Task: estimate the r²SCAN result for BaMgZn2Ge2 (barium magnesium zinc germanide) (P-3m1, trigonal).
Answer: plasma frequency 2.25 eV, rms Fermi velocity 5.25 ×10⁵ m/s, resistivity times mean free path 54.2 ×10⁻¹⁶ Ω m², lowest plasma frequency 1.73 eV, highest plasma frequency 2.48 eV and resistivity times mean free path along best axis 46.3 ×10⁻¹⁶ Ω m²

Q: What does r²SCAN give for intermetallic Sc3AgGa12 (P4/mmm, tetragonal)?
A: The plasma frequency is 5.33 eV, the rms Fermi velocity is 7.40 ×10⁵ m/s, the resistivity times mean free path is 14.0 ×10⁻¹⁶ Ω m², the lowest plasma frequency is 4.24 eV, the highest plasma frequency is 5.80 eV and the resistivity times mean free path along best axis is 12.1 ×10⁻¹⁶ Ω m².

Task: estimate the r²SCAN result for TiCuZn2 (P4/mmm).
Answer: plasma frequency 5.38 eV, rms Fermi velocity 6.38 ×10⁵ m/s, resistivity times mean free path 11.5 ×10⁻¹⁶ Ω m², lowest plasma frequency 4.16 eV, highest plasma frequency 5.90 eV and resistivity times mean free path along best axis 9.72 ×10⁻¹⁶ Ω m²

Task: estimate the r2SCAN+rVV10 result for intermetallic Sr2MgIr (R3m, rhombohedral).
Answer: plasma frequency 3.64 eV, rms Fermi velocity 5.30 ×10⁵ m/s, resistivity times mean free path 20.4 ×10⁻¹⁶ Ω m², lowest plasma frequency 3.55 eV, highest plasma frequency 3.81 eV and resistivity times mean free path along best axis 18.2 ×10⁻¹⁶ Ω m²

Q: What does r²SCAN give for intermetallic BaCa3Pt (Pm-3m, cubic)?
A: The plasma frequency is 2.69 eV, the rms Fermi velocity is 4.10 ×10⁵ m/s, the resistivity times mean free path is 29.7 ×10⁻¹⁶ Ω m² and the spin polarisation of current is -7 %.

Task: estimate the r²SCAN result for intermetallic Ba2CaLa (P4mm, tetragonal).
Answer: plasma frequency 1.14 eV, rms Fermi velocity 2.82 ×10⁵ m/s, resistivity times mean free path 112 ×10⁻¹⁶ Ω m², lowest plasma frequency 1.14 eV, highest plasma frequency 1.15 eV and resistivity times mean free path along best axis 108 ×10⁻¹⁶ Ω m²

Q: What does r²SCAN give for LaYS2 (lanthanum yttrium sulfide) (R3m, rhombohedral)?
A: The plasma frequency is 2.23 eV, the rms Fermi velocity is 4.47 ×10⁵ m/s, the resistivity times mean free path is 45.5 ×10⁻¹⁶ Ω m², the lowest plasma frequency is 1.71 eV, the highest plasma frequency is 2.45 eV and the resistivity times mean free path along best axis is 38.9 ×10⁻¹⁶ Ω m².

Q: What does r²SCAN give for Hf3Mo3AsP2 (P-62m, hexagonal)?
A: The plasma frequency is 2.32 eV, the rms Fermi velocity is 2.92 ×10⁵ m/s, the resistivity times mean free path is 29.6 ×10⁻¹⁶ Ω m², the lowest plasma frequency is 1.90 eV, the highest plasma frequency is 3.00 eV and the resistivity times mean free path along best axis is 18.0 ×10⁻¹⁶ Ω m².